{"formula": "wurtzite MgO with 2 Be for Mg in 16 formula units", "case": "one quasi-random cell, stress-free, space group P2/m", "xc": "r²SCAN+rVV10", "remark": "not checked against measurements; the wurtzite cell's phonons weren't tested", "smallest unit cell dimension [Å]": 3.365, "intermediate unit-cell dimension [Å]": 3.384, "longest cell parameter [Å]": 4.223, "cell volume divided by the number of formula units [Å3]": 20.79, "maximum atomic offset with respect to the ideal structure [Å]": 0.85}
{"formula": "SiC", "sg": "P63mc", "case": "F on C's site at the C core of the basal 30° Shockley partial, 4H polytype, Burgers vector 1/3⟨1-100⟩, line along ⟨11-20⟩, glide plane (0001), core structure: glide set, with its core atoms paired along the line, one defect per 12.3 Å of line", "xc": "HSE06 on r²SCAN geometries", "remark": "the same calculation in r2SCAN missed its lab check in Si", "binding energy to the dislocation in charge state +1 (positive = attractive) [eV]": 3.37, "binding energy to the dislocation in charge state -1 (positive = attractive) [eV]": 5.50}
{"formula": "MoSi2", "sg": "I4/mmm", "case": "antisite disorder, long-range order parameter 0.90, where 1 is ordered and 0 random", "xc": "DFT (PBEsol)", "typical nearest-neighbor distance d(Mo–Mo) [Å]": 3.15, "typical shortest Mo–Si distance for each Mo atom [Å]": 2.57, "typical nearest-neighbor distance d(Si–Si) [Å]": 2.58}
{"formula": "Mn-substituted Cu(111) (one host atom replaced in the top layer)", "xc": "r²SCAN+rVV10 on rescaled rev-vdW-DF2 geometries", "remark": "the same calculation in rev-vdW-DF2 missed its lab check on pure metals", "formation energy of substitutional Mn with respect to an isolated Mn atom and elemental solid Cu [eV]": -3.49, "energy of the impurity at this site relative to the same kind of site 4.1 Å deep (negative means more stable here) [eV]": -0.13}
{"formula": "oxygen interstitial (O_i) in amorphous Ga2O3", "case": "site optimized at q = 0 to a peroxide unit, with Ga neighbors 1.97 and 1.98 Å from one O and 1.94 and 1.95 Å from the other", "xc": "HSE06 hybrid DFT", "remark": "a learned potential made the glass; not checked against measurements, and a related check on crystals missed; a single hole may be bound too weakly; one site in one model", "effective correlation energy U [eV]": -0.59}
{"formula": "amorphous ZrO2 film with TiN(001) top and bottom electrodes", "case": "mean line of the regular Zr atoms 3 to 5.5 Å from the metal in the amorphous ZrO2 in a stack", "xc": "PBEsol on r²SCAN geometries", "remark": "one small model of the interface; the stack has a lower, rebuilt form", "standard deviation of the site-resolved initial-state Zr 3d XPS shifts [eV]": 0.23}
{"formula": "layer of NO adsorbed on the silicon-terminated (021) face of ZrSi2 (indexed with c < a < b)", "case": "cell cross-section 0.92 nm^2", "xc": "RPBE//rev-vdW-DF2", "remark": "not checked against measurements; the surface itself rearranges", "integral adsorption energy per adsorbate at 1.1 nm⁻² (negative if bound) [eV]": -1.94, "integral adsorption energy per adsorbate at 8.7 nm⁻² (negative if bound) [eV]": -1.58, "integral adsorption energy per adsorbate at 9.8 nm⁻² (negative if bound) [eV]": -1.48}
{"formula": "non-crystalline In–Ga–Zn oxide with [In]:[Ga]:[Zn] = 2:2:1", "case": "O atom (bonded to 2 In, 1 Ga and 1 Zn; 2.77 Å from the defect) at interstitial H (charge -1; as H on metal; nearest metals In at 1.9 Å, In at 2.0 Å, In at 2.8 Å, In at 3.1 Å and In at 3.4 Å)", "xc": "r2SCAN meta-GGA", "remark": "such values missed their lab check; a learned potential made the glass; usually not the lowest form at this charge; the sign means little, as η is near 1", "NQCC C_Q for ¹⁷O [MHz]": -1.52, "asymmetry ηQ of the quadrupole coupling tensor": 0.90}
{"formula": "orthorhombic GePt", "sg": "Pnma", "case": "slip on (101) with slip vector [010], spacing of the two atomic layers either side of the cut: 1.60 Å, lattice constants in the order b < a < c", "xc": "PBEsol on r²SCAN geometries", "remark": "not checked against measurements", "unstable stacking fault energy γ_usf with relaxation only normal to the slip plane [mJ/m²]": 781}
{"formula": "orthorhombic AlCu3", "sg": "Pmmn", "case": "suspended (100)-oriented film, 0.21 nm in thickness,, axis convention: a shorter than b, number of atomic layers: 1", "xc": "PBEsol on rescaled r²SCAN geometries", "g(EF), electronic density of states per atom at the Fermi level [states/(eV atom)]": 0.460}
{"formula": "cubic Al", "sg": "Fm-3m", "case": "decohesion at a (111) layer of interstitial helium atoms, helium sheet concentration 3.63/nm², equivalent to 1 in every 4 primitive planar cells, neutral supercell, split at an interlayer distance of 2.30 Å", "xc": "r²SCAN+rVV10 on r²SCAN geometries", "remark": "not checked against measurements; the guests by themselves already part the crystal", "change in relaxed cleavage energy per helium atom (energy of segregation from the crystal to the cleaved surface, negative means embrittlement) [eV]": -3.75, "relative change in relaxed W_sep vs. the pure crystal [%]": -99.1, "relaxed work of separation W_sep (both surfaces combined) [J/m^2]": 0.021}
{"formula": "reaction Ir(acac)(CO)2* → Ir(CH3C(O)CC(CH3)O)(CO)2* + H* on Ir(111) precovered with 7.4 Si per nm²", "case": "1.61 nm² cell, acac: acetylacetonate", "xc": "harmonic transition-state theory on optB88-vdW//rev-vdW-DF2", "remark": "the same calculation in rev-vdW-DF2 missed its lab check on clean surfaces' barriers; may be too fast, as any rise to the separated fragments isn't counted", "log10 k_fwd (s⁻¹) at 200 °C": 1.6, "log10 k_fwd (s⁻¹) at 300 °C": 3.8, "log10 k_fwd (s⁻¹) at 400 °C": 5.3, "log10 of the reactive uptake coefficient per gas-surface collision at T = 300 °C": 0.0}